rhombohedral SnGeTe2 (space group R3m, rhombohedral) by hybrid DFT (HSE06) → calculated band gap 0.3 eV
orthorhombic Sr2CuZn5 (space group Cmcm, orthorhombic) by DFT (r2SCAN) → permittivity at 633 nm (ε1) -13, permittivity at 633 nm (ε2) 14
Sc2Pt2Sn (space group P4/mbm) by DFT (r2SCAN) → permittivity at 633 nm (ε1) -2.4, permittivity at 633 nm (ε2) 18
orthorhombic Sr6In5Sn (space group Cmmm, orthorhombic) by DFT (r2SCAN) → states at the Fermi level 0.54 per eV per atom
monoclinic SrMg2Cu2 (space group C2/m, monoclinic) by DFT (r2SCAN) → quadrupole coupling size (Mg) 5.85 MHz, highest NQR line (Mg) 1.75 MHz, field gradient Vzz (Cu) 4.16 ×10²¹ V/m², field gradient's asymmetry (Cu) 0.17, quadrupole coupling size (Cu) 22.1 MHz, highest NQR line (Cu) 11.1 MHz
trigonal CsKPH (space group P3m1, trigonal) by r2SCAN+rVV10 shifted to the HSE06 gap → calculated onset above band gap 0.37 eV, onset of direct absorption at 10 per μm 2.83 eV, direct absorption at 589 nm 0.00 per μm, efficiency of an ideal solar cell 0.5 μm thick by direct absorption 12.2 %
monoclinic La2AgGa2 (space group C2/m, monoclinic) by DFT (r2SCAN) → field gradient Vzz (Ag) 8.69 ×10²¹ V/m², field gradient's asymmetry (Ag) 0.39
Cs2NaSmCl6 (space group Fm-3m) by r2SCAN+rVV10 → distance to the next valence band 0.00 eV
tetragonal Hf2NbSn (space group P4/mmm, tetragonal) by DFT (r2SCAN) → plasma frequency 3.87 eV, rms Fermi velocity 4.43 ×10⁵ m/s, resistivity times mean free path 15.2 ×10⁻¹⁶ Ω m², lowest plasma frequency 3.81 eV, highest plasma frequency 3.90 eV, resistivity times mean free path along best axis 15.1 ×10⁻¹⁶ Ω m²
TiTaO4 (space group Pc) by r2SCAN+U → elastic constant (C46) 18.4 GPa
tetragonal LaMg9Zn2 (space group I41/amd, tetragonal) by DFT (r2SCAN) → width of hyperbolic range 0.00 eV, mean interband ε2 from 800 to 2500 nm 70
tetragonal ScRuSb2 (space group P4/nmm, tetragonal) by DFT (r2SCAN) → interband ε2 (0.5 eV) 102, interband ε2 (0.75 eV) 58, interband ε2 (1 eV) 31, interband ε2 (1.25 eV) 23, interband ε2 (1.5 eV) 21, interband ε2 (2 eV) 19
orthorhombic Cs3HgCl5 (space group Pnma, orthorhombic) by hybrid DFT (HSE06) → calculated band gap 4.2 eV
monoclinic KAlGe2O6 (space group C2/c, monoclinic) by r2SCAN shifted to the HSE06 gap → refractive index at long wavelengths 1.60, electronic permittivity 2.57, refractive index at 589 nm 1.62, birefringence at long wavelengths 0.023, birefringence at 589 nm 0.023, Abbe number 56
LaSe2Br2 (space group P-1) by r2SCAN + SOC → valence spin splitting 0.00 meV, valence spin splitting coefficient α 0.00 eV Å, conduction spin splitting 0.00 meV, conduction spin splitting coefficient α 0.00 eV Å
orthorhombic Sr2PbF6 (space group Immm, orthorhombic) by DFT (r2SCAN) → electron density of states mass 1.7 m_e, effective density of conduction states at 300 K 5.4e+19 per cm³, distance to the next conduction band 0.75 eV, hole mass 3.4 m_e, hole density of states mass 6.2 m_e, effective density of valence states at 300 K 3.8e+20 per cm³
orthorhombic BaNd2NiO5 (space group Immm, orthorhombic) by r2SCAN+U → largest spin moment within a sphere without 4f moments 1.62 μB
orthorhombic LiSc(CN2)2 (space group Pbcn, orthorhombic) by DFT (r2SCAN) → electron density of states mass 4.6 m_e, effective density of conduction states at 300 K 2.5e+20 per cm³, distance to the next conduction band 0.00 eV, hole mass 1.3 m_e, hole density of states mass 2.0 m_e, effective density of valence states at 300 K 6.9e+19 per cm³
CaZnInBr5 (space group C2/c) by r2SCAN+rVV10 → energy above hull 34 meV/atom, cohesive energy 3.14 eV/atom, density 3.94 g/cm³
orthorhombic UGeH (space group Cmcm, orthorhombic) by DFT (r2SCAN) → electrons per atom (filled shells, Ge 4p) 2.6, band centre from the Fermi level (filled shells, Ge 4p) -3.13 eV, electrons per atom (filled shells, H 1s) 1.0, band centre from the Fermi level (filled shells, H 1s) -5.11 eV
monoclinic Fe2IrBr8 (space group Cm, monoclinic) by r2SCAN+U+rVV10 → calculated band gap 0.9 eV
YPd4Si2 (space group P42/mnm) by DFT (r2SCAN) → nearest neighbours (Pd–Si) 2.45 Å, nearest neighbours (Y–Si) 3.03 Å
triclinic Mn(SO4)F (space group P-1, triclinic) by r2SCAN+U → field gradient Vzz (S) -2.17 ×10²¹ V/m², field gradient's asymmetry (S) 0.28, quadrupole coupling size (S) 3.64 MHz, highest NQR line (S) 1.84 MHz, field gradient Vzz (F) 13.4 ×10²¹ V/m², field gradient's asymmetry (F) 0.19
Fe2V2O7 (space group C2/m) by r2SCAN+U → elastic constant (C46) 3.4 GPa